According to DFT (PBE), the (110) face of IrNi2Au (No. 47) (6.5 Å film) has a work function of 5.20 eV.
At the DFT (PBEsol) level, the (110) face of ZrSi2 (No. 70) (6.6 Å film) shows a work function of 3.62 eV. Experiment gives ZrSi2 (Cmcm) a work function of 3.95 eV.
According to DFT (PBE), the (010) surface of WVO4 (Cmmm) (13.5 Å film) has a work function of 5.46 eV.
According to DFT (PBEsol), the (110) face of TiRhCoAl (No. 99) (8.5 Å film) has a work function of 4.53 eV.
At the DFT (PBEsol) level, a substitutional Li atom (LiC) in a sheet of C (3.12% Li) (remark: doubtful) shows a work function of 3.35 eV.
At the r2SCAN meta-GGA level, the (100) face of Hf2Al3 (No. 43) (7.1 Å film) shows a work function of 3.97 eV.
At the DFT-LDA level, the (010) face of MoW5 (No. 65) (20.2 Å film) shows a work function of 4.71 eV.
At the r2SCAN meta-GGA level, the (010) face of α-TiO (8.2 Å film) shows a work function of 2.69 eV. When TiO (phase not stated) is measured, the work function is 4.7 eV (photoemission spectroscopy).
At the r2SCAN meta-GGA level, the (010) surface of Ru5Pt (Pmmn) (6.4 Å film) shows a work function of 5.28 eV.
According to r2SCAN+SOC, the (010) face of HfTiN (No. 65) (15.0 Å film) has a work function of 3.62 eV.
According to DFT (PBEsol), a (110) film of PbBi (about 12 Å thick ({100} on the underlying cubic axes), with Ga for the outermost Pb) has a work function of 4.05 eV.
According to r2SCAN meta-GGA, the (100) face of Cu2Sb-type Fe2As (5.5 Å film) has a work function of 4.68 eV.